{"formula": "orthorhombic Ni1 Si1", "sg": "#62", "case": "interstitial S (S_i) diffusion, at rest S takes a site of Ni and pushes that atom out, at the highest saddle for diffusion in three dimensions, S next to 3 Ni and 3 Si, host Ni displaced off the lattice sites", "xc": "r2SCAN meta-GGA", "energy quantum of the softest of the three localised sulfur vibrations with the host held fixed [meV]": 31, "S vibrational energy ħω (middle of three modes, frozen host lattice) [meV]": 45, "highest vibrational mode energy ħω of S (host atoms fixed) [meV]": 49}